DFT results

- ScAl (space group Pm-3m, no. 221), Bi dissolved, chemical potentials bounded by the elemental phases or spontaneous vacancy formation, competing compounds not considered: RPBE on r²SCAN geometries (remark: the same calculation in r2SCAN missed its lab check; may not be converged with the cell's size; this route is in doubt) Q (V_Sc mechanism, equilibrium, Sc-rich, from the most stable site) 3.83 eV, equilibrium E_a for Sc-vacancy-assisted diffusion from the ground-state site, Al-rich 1.24 eV